## Nb6Mo5Ge (Immm, orthorhombic), (001) surface plane, film thickness 13.5 Å
hybrid DFT (HSE06) results
WF: 4.8 eV

## NdCuSi (P63/mmc, hexagonal), (11-20) surface plane, film thickness 4.1 Å
DFT (PBEsol) results
WF: 3.6 eV

## Pd3Au2AgSn6 (C2/m, monoclinic), (100) surface plane, film thickness 19.8 Å
hybrid DFT (HSE06) results
WF: 4.4 eV

## Y3RhGa3Sn2 (P-62m, hexagonal), (10-10) surface plane, film thickness 18.6 Å
DFT (PBEsol) results
WF: 3.5 eV

## YCuP (P-6m2), (11-20) surface, 11.7 Å film
DFT (PBEsol) results
WF: 3.9 eV

## Mn3Au4 (I4/mmm, tetragonal), (110) surface plane, film thickness 7.0 Å
GAM results
remark: not the ground state
WF: 4.4 eV

## NiSeS (P213, cubic), (001) surface plane, film thickness 14.2 Å
r²SCAN+rVV10 results
WF: 5.0 eV

## Mg2Sc2Zr (I4/mmm), (101) surface, 9.5 Å film
DFT (LDA) results
WF: 3.5 eV

## Ta2WGe6 (C222, orthorhombic), (001) surface plane, film thickness 20.1 Å
hybrid DFT (HSE06) results
WF: 4.3 eV

## Nb8Pd, film, in (001) orientation,, film thickness ~14 Å, {110}-oriented with respect to the parent cubic axes, Ta in place of the outermost Nb
DFT (r2SCAN) results
WF: 4.9 eV

## NiCu2Al (I4/mmm, tetragonal), (100) surface plane, film thickness 7.0 Å
DFT (PBEsol) results
WF: 4.6 eV

## CaScTaIr2 (I-4m2), (100) surface, 6.5 Å film
DFT (PBEsol) results
WF: 3.8 eV

## BaSnCuSe3, film, in (001) orientation,, ~9 Å thick, indexed on the ordered crystal's axes
DFT (PBEsol) results
WF: 4.8 eV

## Ti3In2, (10-11) film, about 8 Å thick ({411} on the underlying cubic axes)
hybrid DFT (HSE06) results
remark: doubtful
WF: 4.1 eV

## MgZrPdCu (F-43m, cubic), (110) surface plane, film thickness 6.8 Å
DFT (PBEsol) results
WF: 3.8 eV

## Co2Pd2Ni5 (C2/m), (100) surface, 10.2 Å film
DFT (r2SCAN) results
WF: 4.4 eV